DFT results

According to BEEF-vdW, RhSn [P63/mmc] has a DOS near E_F (about ±0.2 eV) of 0.384 states/eV per atom.
At the PBEsol level, Lu2NS [R3m, no. 160] shows a DOS near E_F (about ±0.2 eV) of 0.381 states/eV per atom, an average v_F of 4.330 10⁵ m/s, a polycrystalline shear modulus in the Voigt-Reuss-Hill approximation of 96.49 GPa, a modulus of elasticity (Hill average) of 234.4 GPa, a c11 of 251.0 GPa and a c12 of 75.87 GPa.
According to HISS, InGa3P3Bi [R3m] has a DOS near E_F (about ±0.2 eV) of 0.020 states/eV per atom.
According to LAK, Sb3GaN4 [P3m1] has a DOS near E_F (about ±0.2 eV) of 0.294 states/eV per atom.
According to PBEsol, HfNb5 [C2/m] (on the lattice of TiNb5) has a DOS near E_F (about ±0.2 eV) of 1.409 states/eV per atom.
At the PBEsol level, Re3Si4 [I4/mmm, no. 139] shows a DOS near E_F (about ±0.2 eV) of 0.374 states/eV per atom.
According to PBEsol, ZnAgMg [Imma, no. 74] has a DOS near E_F (about ±0.2 eV) of 0.259 states/eV per atom, a direction-averaged Drude plasma frequency of 6.460 eV and a direction-averaged ρλ of 12.90 10⁻¹⁶ Ω m².
According to rev-vdW-DF2, SnAgY2 [Fm-3m, no. 225] has a DOS near E_F (about ±0.2 eV) of 0.937 states/eV per atom and an average v_F of 2.437 10⁵ m/s.
According to LDA, MgPb2ZnSe4 [P-42m] (on the lattice of MgCd2ZnSe4) has a DOS near E_F (about ±0.2 eV) of 0.033 states/eV per atom.
At the r²SCAN level, SnNi [P2_1/m, no. 11] (fixed CuSn cell) shows a DOS near E_F (about ±0.2 eV) of 0.651 states/eV per atom and an average v_F of 5.448 10⁵ m/s.
According to PBEsol+SOC, RuIn2 [P4/mmm] has a DOS near E_F (about ±0.2 eV) of 0.457 states/eV per atom.
At the OFR2 level, InLuY2Mg2 [P-3m1, no. 164] (under biaxial strain of +1.5% in the (0001) plane, other dimensions fixed) shows a DOS near E_F (about ±0.2 eV) of 0.790 states/eV per atom, an E_strained − E_unstrained of 4.805 meV per atom and an average in-plane stress (tensile positive) of 2.101 GPa.
At the r²SCAN+SOC level, PtNb3Hf2 [R-3m, no. 166] shows a DOS near E_F (about ±0.2 eV) of 0.691 states/eV per atom.
According to PBEsol, Zr3TaC2N2 [P-6m2, no. 187] has a DOS near E_F (about ±0.2 eV) of 0.359 states/eV per atom, a polycrystalline shear modulus in the Voigt-Reuss-Hill approximation of 164.1 GPa, a modulus of elasticity (Hill average) of 409.5 GPa, a c11 of 509.6 GPa, a c12 of 158.2 GPa and a c13 of 136.8 GPa.
At the r²SCAN+D3(BJ) level, Pb2TiS3Se3 [P3m1, no. 156] (fixed TiSn2S3Se3 cell) shows a DOS near E_F (about ±0.2 eV) of 0.181 states/eV per atom.
At the r²SCAN+rVV10 level, CoLuPO [P4/nmm, no. 129] (biaxial ε_∥ = +1.5%, (001) plane) shows a DOS near E_F (about ±0.2 eV) of 0.211 states/eV per atom, a spin polarization near the Fermi level of 30.85 %, a largest local spin magnetic moment μ_spin of 0.580 μ_B, an E_strained − E_unstrained of 4.978 meV per atom and an average in-plane stress (tensile positive) of 3.862 GPa.
At the HSE06 level, Ti4W [C2/m, no. 12] shows a DOS near E_F (about ±0.2 eV) of 0.903 states/eV per atom, a polycrystalline shear modulus in the Voigt-Reuss-Hill approximation of 60.08 GPa, a modulus of elasticity (Hill average) of 158.2 GPa, a Poisson's ratio (Voigt–Reuss–Hill average) of 0.317, an aggregate compressional wave velocity V_P of 5.487 km/s and a polycrystalline shear wave velocity of 2.843 km/s.
At the HSE06 level, AgTi4 [I4/mmm] (+3% shear strain between [100] and [001]) shows a DOS near E_F (about ±0.2 eV) of 0.858 states/eV per atom, an E_strained − E_unstrained of 4.531 meV per atom and a shearing stress of 2.748 GPa.
According to r²SCAN+SOC, GaLi2 [Cmcm, no. 63] has a DOS near E_F (about ±0.2 eV) of 0.213 states/eV per atom.
According to optB88-vdW, Cu5Ru [R32, no. 155] has a DOS near E_F (about ±0.2 eV) of 0.785 states/eV per atom.
According to LDA, GaNiSc [P6_3/mmc, no. 194] has a DOS near E_F (about ±0.2 eV) of 0.525 states/eV per atom.
According to MVS, NiMo [Pmma, no. 51] has a DOS near E_F (about ±0.2 eV) of 0.870 states/eV per atom.
According to PBEsol+SOC, Hf2Mn3Ir [R-3m] (remark: not the ground state) has a DOS near E_F (about ±0.2 eV) of 0.919 states/eV per atom, a largest local spin magnetic moment μ_spin of 2.062 μ_B and a maximum absolute local orbital moment of 0.037 μ_B.
At the r²SCAN level, Nb3B4 [Immm, no. 71] shows a DOS near E_F (about ±0.2 eV) of 0.279 states/eV per atom.
At the LDA level, Ni3Sc2Y [P4/mmm, no. 123] (fixed YSc2Pd3 cell) shows a DOS near E_F (about ±0.2 eV) of 0.753 states/eV per atom.
According to r²SCAN, WRu2Cu [P4/mmm] has a DOS near E_F (about ±0.2 eV) of 1.157 states/eV per atom, an average v_F of 3.866 10⁵ m/s, a direction-averaged Drude plasma frequency of 6.560 eV, an ω_p (basal plane) of 7.170 eV, a c-axis Drude plasma frequency of 5.128 eV and a direction-averaged ρλ of 5.604 10⁻¹⁶ Ω m².
According to MS-B86bl, CaBa [P6_3/mmc, no. 194] (fixed BaSr cell) has a DOS near E_F (about ±0.2 eV) of 1.589 states/eV per atom and an average v_F of 2.489 10⁵ m/s.
At the r²SCAN level, PdRu7 [Im-3m, no. 229] (fixed Fe7Pd cell) shows a DOS near E_F (about ±0.2 eV) of 1.542 states/eV per atom.
At the HSE06 level, ScPtSn [P63mc] (remark: doubtful) shows a DOS near E_F (about ±0.2 eV) of 0.493 states/eV per atom.
According to r²SCAN+SOC, CuRh2Pt [I4/mmm] (remark: doubtful: the average over energy may be far from the value at the Fermi level itself, and can even change the other way) has a DOS near E_F (about ±0.2 eV) of 0.985 states/eV per atom.
According to r²SCAN, Cu2As [Fm-3m, no. 225] has a DOS near E_F (about ±0.2 eV) of 0.387 states/eV per atom, an average v_F of 8.079 10⁵ m/s, a polycrystalline shear modulus in the Voigt-Reuss-Hill approximation of 31.03 GPa, a modulus of elasticity (Hill average) of 85.19 GPa, a c11 of 135.3 GPa and a c12 of 99.78 GPa.
At the r²SCAN level, ZnSn2PbTe4 [C2/m, no. 12] (fixed CdSn2ZnTe4 cell) shows a DOS near E_F (about ±0.2 eV) of 0.157 states/eV per atom.